| crystal | system | theory | result |
|---|---|---|---|
| the third intermediate in the aqueous cleavage of the Si-N bond of Si(NH2)2(OH)-NHSiH3 (a cluster model of silicon nitride) by water (helped by HF) | 3 further explicit waters, etchant at 1 mol/L, associative path; at this point: adduct | ωB97M-V/SMD//B3LYP-D4 | Wiberg bond index (WBI) for the Si-N bond to the departing group 0.41; IAO partial charge of the central Si 1.79 e; charge of the departing N atom in the intrinsic atomic orbital basis -0.94 e |
| transition state 1 of the Si(NH2)2F-NHSiH3 + OH⁻ reaction in water (Si-N cleavage, silicon nitride cluster model) | 2 further explicit waters, etchant at 1 mol/L, associative path; at this point: Si-O forms and H transfer | ωB97M-V/SMD//B3LYP-D4 | Wiberg bond index (WBI) for the Si-N bond to the departing group 0.77; IAO partial charge of the central Si 1.83 e; charge of the departing N atom in the intrinsic atomic orbital basis -1.21 e; Wiberg bond index (WBI) for the incipient Si–O bond 0.13 |
| intermediate in the aqueous cleavage of the Si-N bond of Si(CH2SiH3)(OH)2-NHSiH3 (a cluster model of SiCN) by HF with H3O⁺ | 3 further explicit waters, etchant at 1 mol/L, its parts already together, associative path; at this point: adduct | ωB97M-V/SMD//B3LYP-D4 | Wiberg bond index (WBI) for the Si-N bond to the departing group 0.39; IAO partial charge of the central Si 1.80 e; charge of the departing N atom in the intrinsic atomic orbital basis -0.93 e; Si-F WBO (newly formed bond) 0.52 |
| fifth transition state in the aqueous cleavage of the Si-N bond of Si(NH2)(OH)2-NH2 (a cluster model of silicon nitride) by HF with H3O⁺ | 3 further explicit waters, etchant at 1 mol/L, its parts already together, associative path; at this point: Si-N breaks and H transfer | ωB97M-V/SMD//B3LYP-D4 | Wiberg bond index (WBI) for the Si-N bond to the departing group 0.08; IAO partial charge of the central Si 1.99 e; charge of the departing N atom in the intrinsic atomic orbital basis -0.86 e |
| fourth intermediate in the aqueous cleavage of the Si-N bond of Si(NH2)2F-NHSiH3 (a cluster model of silicon nitride) by water (helped by NH4⁺) | 3 further explicit waters, etchant at 1 mol/L, associative path; at this point: adduct | ωB97M-V/SMD//B3LYP-D4 | Wiberg bond index (WBI) for the Si-N bond to the departing group 0.80; IAO partial charge of the central Si 1.84 e; charge of the departing N atom in the intrinsic atomic orbital basis -1.19 e; Si-O WBO (newly formed bond) 0.75 |
| first Si-N cleavage intermediate (silicon nitride cluster model Si(NH2)3-NHSiH3, etching species H2PO4⁻, aqueous) | 3 further explicit waters, etchant at 1 mol/L, associative path; at this point: adduct | ωB97M-V/SMD//B3LYP-D4 | Wiberg bond index (WBI) for the Si-N bond to the departing group 0.75; IAO partial charge of the central Si 1.71 e; charge of the departing N atom in the intrinsic atomic orbital basis -1.18 e; Si-O WBO (newly formed bond) 0.52 |
| first transition state in the aqueous cleavage of the Si-N bond of Si(NHSiH3)3-NH2 (a cluster model of silicon nitride) by H2O2 (keeping its O-O bond) | 3 further explicit waters, etchant at 1 mol/L, associative path; at this point: Si-O forms | ωB97M-V/SMD//B3LYP-D4 | Wiberg bond index (WBI) for the Si-N bond to the departing group 0.56; IAO partial charge of the central Si 1.74 e; charge of the departing N atom in the intrinsic atomic orbital basis -0.79 e; Wiberg bond index (WBI) for the incipient Si–O bond 0.14 |
| first transition state of the Si-N bond-breaking wet-etch reaction between aqueous HCl and Si(NH2)2F-NHSiH3 (SiN_x cluster model) | 3 further explicit waters, etchant at 1 mol/L, its parts already together, associative path; at this point: Si-O forms | ωB97M-V/SMD//B3LYP-D4 | Wiberg bond index (WBI) for the Si-N bond to the departing group 0.82; IAO partial charge of the central Si 1.87 e; charge of the departing N atom in the intrinsic atomic orbital basis -1.20 e; Wiberg bond index (WBI) for the incipient Si–O bond 0.12 |
| first transition state in the aqueous cleavage of the Si-N bond of Si(NHSiH3)2(OH)-NHSiH3 (a cluster model of silicon nitride) by H3PO4 with H3O⁺ | 3 further explicit waters, etchant at 1 mol/L, its parts already together, associative path; at this point: Si-O forms | ωB97M-V/SMD//B3LYP-D4 | Wiberg bond index (WBI) for the Si-N bond to the departing group 0.81; IAO partial charge of the central Si 1.78 e; charge of the departing N atom in the intrinsic atomic orbital basis -1.16 e; Wiberg bond index (WBI) for the incipient Si–O bond 0.14 |
| second intermediate in the aqueous cleavage of the Si-N bond of Si(NH2)2F-NHSiH3 (a cluster model of silicon nitride) by F⁻ | 3 further explicit waters, etchant at 1 mol/L, associative path; at this point: adduct | ωB97M-V/SMD//B3LYP-D4 | Wiberg bond index (WBI) for the Si-N bond to the departing group 0.75; IAO partial charge of the central Si 1.80 e; charge of the departing N atom in the intrinsic atomic orbital basis -1.18 e; Si-O WBO (newly formed bond) 0.72 |
| intermediate 1 for HF-assisted Si-N hydrolysis of Si(NH2)3-NH2 (Si3N4 cluster model) in water | 3 further explicit waters, etchant at 1 mol/L, associative path; at this point: adduct | ωB97M-V/SMD//B3LYP-D4 | Wiberg bond index (WBI) for the Si-N bond to the departing group 0.79; IAO partial charge of the central Si 1.72 e; charge of the departing N atom in the intrinsic atomic orbital basis -1.05 e; Si-O WBO (newly formed bond) 0.45 |
| first intermediate in the aqueous cleavage of the Si-N bond of Si(NHSiH3)F2-NHSiH3 (a cluster model of silicon nitride) by water | 3 further explicit waters, in pure water, associative path; at this point: adduct | ωB97M-V/SMD//B3LYP-D4 | Wiberg bond index (WBI) for the Si-N bond to the departing group 0.73; IAO partial charge of the central Si 1.87 e; charge of the departing N atom in the intrinsic atomic orbital basis -1.18 e; Si-O WBO (newly formed bond) 0.40 |
| seventh intermediate in the aqueous cleavage of the Si-N bond of Si(NH2)2F-NHSiH3 (a cluster model of silicon nitride) by H2O2 (keeping its O-O bond) | 3 further explicit waters, etchant at 1 mol/L, associative path; at this point: adduct | ωB97M-V/SMD//B3LYP-D4 | Wiberg bond index (WBI) for the Si-N bond to the departing group 0.42; IAO partial charge of the central Si 1.78 e; charge of the departing N atom in the intrinsic atomic orbital basis -0.92 e |
| first transition state in the aqueous cleavage of the Si-N bond of SiH-NH at a corner of the cage Si4(NH)6, whose other corners bear H (a cluster model of silicon nitride) by F⁻ | 3 further explicit waters, etchant at 1 mol/L, associative path; at this point: Si-F forms | ωB97M-V/SMD//B3LYP-D4 | Wiberg bond index (WBI) for the Si-N bond to the departing group 0.73; IAO partial charge of the central Si 1.46 e; charge of the departing N atom in the intrinsic atomic orbital basis -1.17 e; Wiberg bond index (WBI) for the incipient Si–F bond 0.14 |
| the first intermediate in the aqueous cleavage of the Si-N bond of SiF3-NHSi(OH)3 (a cluster model of silicon nitride) by HF | 3 further explicit waters, etchant at 1 mol/L, associative path; at this point: adduct | ωB97M-V/SMD//B3LYP-D4 | Wiberg bond index (WBI) for the Si-N bond to the departing group 0.76; IAO partial charge of the central Si 2.01 e; charge of the departing N atom in the intrinsic atomic orbital basis -1.22 e |
| second transition state in the aqueous cleavage of the Si-N bond of Si(NH2)3-NHSiH3 (a cluster model of silicon nitride) by H2O2 (keeping its O-O bond) | 3 further explicit waters, etchant at 1 mol/L, associative path; at this point: H transfer | ωB97M-V/SMD//B3LYP-D4 | Wiberg bond index (WBI) for the Si-N bond to the departing group 0.51; IAO partial charge of the central Si 1.71 e; charge of the departing N atom in the intrinsic atomic orbital basis -1.03 e |
| second transition state in the aqueous cleavage of the Si-N bond of Si(OSiH3)3-NHSiH3 (a cluster model of silicon oxynitride) by H3PO4 | 3 further explicit waters, etchant at 1 mol/L, associative path; at this point: Si-N breaks | ωB97M-V/SMD//B3LYP-D4 | Wiberg bond index (WBI) for the Si-N bond to the departing group 0.16; IAO partial charge of the central Si 1.90 e; charge of the departing N atom in the intrinsic atomic orbital basis -0.98 e |
| the second transition state in the aqueous cleavage of the Si-N bond of Si(OH)3-N(SiH3)2 (a cluster model of silicon nitride) by acid hydrolysis with H3O⁺ | 3 further explicit waters, etchant at 1 mol/L, associative path; at this point: Si-N breaks and H transfer | ωB97M-V/SMD//B3LYP-D4 | Wiberg bond index (WBI) for the Si-N bond to the departing group 0.21; IAO partial charge of the central Si 1.90 e; charge of the departing N atom in the intrinsic atomic orbital basis -1.13 e |
| second transition state in the aqueous cleavage of the Si-N bond of SiF3-N(SiH3)2 (a cluster model of silicon nitride) by water (helped by H2PO4⁻) | 3 further explicit waters, etchant at 1 mol/L, associative path; at this point: Si-O forms | ωB97M-V/SMD//B3LYP-D4 | Wiberg bond index (WBI) for the Si-N bond to the departing group 0.68; IAO partial charge of the central Si 1.92 e; charge of the departing N atom in the intrinsic atomic orbital basis -1.34 e; Wiberg bond index (WBI) for the incipient Si–O bond 0.10 |
| second intermediate in the aqueous cleavage of the Si-N bond of Si(SiH3)(NH2)2-NHSiH3 (a cluster model of silicon-rich nitride) by F⁻ | 3 further explicit waters, etchant at 1 mol/L, associative path; at this point: adduct | ωB97M-V/SMD//B3LYP-D4 | Wiberg bond index (WBI) for the Si-N bond to the departing group 0.40; IAO partial charge of the central Si 1.44 e; charge of the departing N atom in the intrinsic atomic orbital basis -0.97 e; Si-F WBO (newly formed bond) 0.46 |
| fourth transition state in the aqueous cleavage of the Si-N bond of Si(NH2)3-NHSi(OH)3 (a cluster model of silicon nitride) by acid hydrolysis with H3O⁺ | 3 further explicit waters, etchant at 1 mol/L, associative path; at this point: 3 H transfers | ωB97M-V/SMD//B3LYP-D4 | Wiberg bond index (WBI) for the Si-N bond to the departing group 0.67; IAO partial charge of the central Si 1.74 e; charge of the departing N atom in the intrinsic atomic orbital basis -1.17 e |
| the second intermediate in the aqueous cleavage of the Si-N bond of Si(NHSiH3)2(OH)-NHSiH3 (a cluster model of silicon nitride) by HF | 3 further explicit waters, etchant at 1 mol/L, associative path; at this point: adduct | ωB97M-V/SMD//B3LYP-D4 | Wiberg bond index (WBI) for the Si-N bond to the departing group 0.42; IAO partial charge of the central Si 1.79 e; charge of the departing N atom in the intrinsic atomic orbital basis -0.94 e; Si-F WBO (newly formed bond) 0.47 |
| the second intermediate in the aqueous cleavage of the Si-N bond of Si(OH)3-NH2 (a cluster model of silicon nitride) by acid hydrolysis with H3O⁺ | 4 further explicit waters, etchant at 1 mol/L, associative path; at this point: adduct | ωB97M-V/SMD//B3LYP-D4 | Wiberg bond index (WBI) for the Si-N bond to the departing group 0.42; IAO partial charge of the central Si 1.86 e; charge of the departing N atom in the intrinsic atomic orbital basis -0.76 e |
| intermediate in the aqueous cleavage of the Si-N bond of Si(OSiH3)3-NHSiH3 (a cluster model of silicon oxynitride) by acid hydrolysis with H3O⁺ | 3 further explicit waters, etchant at 1 mol/L, associative path; at this point: adduct | ωB97M-V/SMD//B3LYP-D4 | Wiberg bond index (WBI) for the Si-N bond to the departing group 0.43; IAO partial charge of the central Si 1.87 e; charge of the departing N atom in the intrinsic atomic orbital basis -0.93 e |